Calculated properties

r²SCAN run on In1 La2 Sn2 [#127] (remark: metallic, and in good metals electrons carry most of the heat) finished: K/G = 2.03, longitudinal speed of sound = 3.59 km s⁻¹, transverse elastic wave velocity vt = 1.96 km s⁻¹, mean sound speed = 2.18 km s⁻¹, Debye temp. = 208 K, minimum lattice contribution to the thermal conductivity = 0.43 W/(m·K)
r²SCAN run on YRh4GaSn2 [R-3m] (remark: metallic, and in good metals electrons carry most of the heat) finished: K/G = 3.75, longitudinal speed of sound = 4.27 km s⁻¹, transverse elastic wave velocity vt = 1.90 km s⁻¹, mean sound speed = 2.14 km s⁻¹, Debye temp. = 247 K, minimum lattice contribution to the thermal conductivity = 0.68 W/(m·K)
r²SCAN run on Mg5 Pt1 [#189] (remark: metallic, and in good metals electrons carry most of the heat) finished: K/G = 2.43, longitudinal speed of sound = 4.61 km s⁻¹, transverse elastic wave velocity vt = 2.38 km s⁻¹, mean sound speed = 2.66 km s⁻¹, Debye temp. = 298 K, minimum lattice contribution to the thermal conductivity = 0.74 W/(m·K)
r²SCAN run on Ga5 Ir2 La1 [#71] (remark: metallic, and in good metals electrons carry most of the heat) finished: K/G = 2.59, longitudinal speed of sound = 3.92 km s⁻¹, transverse elastic wave velocity vt = 1.98 km s⁻¹, mean sound speed = 2.22 km s⁻¹, Debye temp. = 250 K, minimum lattice contribution to the thermal conductivity = 0.63 W/(m·K)
r²SCAN run on Al1 Cu1 O6 Te1 [#102] finished: K/G = 1.73, longitudinal speed of sound = 7.98 km s⁻¹, transverse elastic wave velocity vt = 4.56 km s⁻¹, mean sound speed = 5.07 km s⁻¹, Debye temp. = 701 K, minimum lattice contribution to the thermal conductivity = 2.1 W/(m·K)
r²SCAN run on Ba2 La1 O6 Re1 [#225] finished: K/G = 3.25, longitudinal speed of sound = 5.19 km s⁻¹, transverse elastic wave velocity vt = 2.42 km s⁻¹, mean sound speed = 2.73 km s⁻¹, Debye temp. = 322 K, minimum lattice contribution to the thermal conductivity = 0.88 W/(m·K)
r²SCAN run on Cr1 Ir2 [#62] (remark: metallic, and in good metals electrons carry most of the heat) finished: K/G = 1.52, longitudinal speed of sound = 5.32 km s⁻¹, transverse elastic wave velocity vt = 3.15 km s⁻¹, mean sound speed = 3.49 km s⁻¹, Debye temp. = 436 K, minimum lattice contribution to the thermal conductivity = 1.1 W/(m·K)
r²SCAN run on Y4RhPd3 [Pmm2] (remark: metallic, and in good metals electrons carry most of the heat) finished: K/G = 3.30, longitudinal speed of sound = 4.17 km s⁻¹, transverse elastic wave velocity vt = 1.94 km s⁻¹, mean sound speed = 2.18 km s⁻¹, Debye temp. = 232 K, minimum lattice contribution to the thermal conductivity = 0.57 W/(m·K)